Computed values

Q: What does r2SCAN shifted to the HSE06 gap + spin-orbit coupling give for high-temperature monoclinic BiPO4?
A: The refractive index n at 32° from [100] (λ = 589 nm) is 1.97, the index of refraction along b at a wavelength of 589 nm is 1.99 and the refractive index at 39° from [001] at a wavelength of 589 nm is 2.07.

Task: estimate the r2SCAN meta-GGA result for Sc2ZnIn intermetallic (Fm-3m, no. 225).
Answer: g(EF) 0.76 per eV per atom